Calculated properties

We ran r²SCAN on Ca7CuAl17Se32 (space group P1, #1) and found that its volume is 25.4 Å³/atom.
We ran r²SCAN on Ca2GaNbO6 (space group P2_1/c, #14) and found that its volume is 11.5 Å³/atom.
We ran r²SCAN on Pt2InGa (space group Pmmn, #59) and found that its volume is 18.4 Å³/atom.
When Sr3Mg4ON4 (space group R-3m, #166) is calculated with r²SCAN, the volume is 14.8 Å³/atom.